{"formula": "La2Rh3Ge", "sg": "P63/mmc", "xc": "optB86b-vdW", "electronic DOS in a window of about ±0.4 eV centered on the Fermi energy [states/eV per atom]": 0.670}
{"formula": "Hg3Zn3Se2Te4", "sg": "Pmm2, #25", "case": "Cu atom occupying a Hg lattice site (CuHg) (site 2 of 3), site fraction 1/6", "xc": "GGA-PBEsol", "calculated energy separation between the highest filled and lowest empty states [eV]": 0.000}
{"formula": "Rh2PdSi2", "sg": "P4/mbm, #127", "case": "neutral Pd vacancy (VPd), 30-atom supercell", "xc": "HSE06 hybrid DFT", "electronic DOS in a window of about ±0.4 eV centered on the Fermi energy [states/eV per atom]": 0.283}
{"formula": "InGa3AsSb3", "sg": "Pm, #6", "xc": "DFT-LDA", "calculated energy separation between the highest filled and lowest empty states [eV]": 0.000}
{"formula": "Sc2Ti2BiSb", "sg": "I4mm, #107", "case": "Pb atom occupying a Sb lattice site (PbSb), site fraction 1/5", "xc": "HSE06 hybrid DFT", "electronic DOS in a window of about ±0.4 eV centered on the Fermi energy [states/eV per atom]": 0.856}
{"formula": "BeZnTeS", "sg": "Cm, #8", "xc": "PET-MAD-S 1.6 (machine-learned potential)", "K0 [GPa]": 63}
{"formula": "MoVS3Se", "sg": "Pm", "case": "sheet, 1 layer", "xc": "DFT-LDA", "remark": "doubtful: it includes the strain energy of another functional's geometry", "formation enthalpy [eV per atom]": -0.92}
{"formula": "Ti4WRu3", "sg": "P4/mmm", "case": "(110) surface, 4.3 Å film", "xc": "r2SCAN+rVV10", "vacuum work function [eV]": 4.23}
{"formula": "BaPdAs", "sg": "P-6m2, #187", "xc": "r2SCAN meta-GGA", "volume per atom [Å³ per atom]": 26.2}
{"formula": "Sr2ZnNAs", "sg": "P21/m", "xc": "MS-PBEl", "hole eff. mass (directional harmonic avg.) [mₑ]": 0.216}
{"formula": "RhCo4Ga5", "sg": "P4/mmm", "case": "(110) surface, 4.1 Å film", "xc": "HISS", "net spin moment [Bohr magnetons per atom]": 0.72}
{"formula": "NaAg2PS4", "sg": "I-42m, #121", "case": "As atom occupying a P lattice site (AsP), site fraction 1/4", "xc": "rVV10", "substitution energy E_sub [eV]": 0.94}
{"formula": "HfZrCr4", "sg": "F-43m", "case": "Sc substituting for Hf, 1 in 4", "xc": "HSE06 hybrid DFT", "electronic DOS in a window of about ±0.4 eV centered on the Fermi energy [states/eV per atom]": 0.553}
{"formula": "BiN9", "sg": "P-1, #2", "case": "C atom occupying a N lattice site (CN) (site 1 of 9), site fraction 1/36", "xc": "HSE06+D3(BJ)", "remark": "doubtful", "calculated largest Eg near the Fermi energy [eV]": 1.718}
{"formula": "CaIn2", "sg": "P6_3/mmc, #194", "case": "(11-20) surface plane, thickness t = 7.3 Å", "xc": "vdW-DF", "remark": "doubtful: the cells may differ in a second way, such as a distortion that only some of them made, so their differences needn't come from the stated change", "electronic DOS in a window of about ±0.2 eV centered on the Fermi energy [states/eV per atom]": 0.561}
{"formula": "CdZn4S2Te3", "sg": "R3m", "case": "(11-20) surface, 4.2 Å film", "xc": "HSE06 hybrid DFT", "calculated E_gap [eV]": 3.30}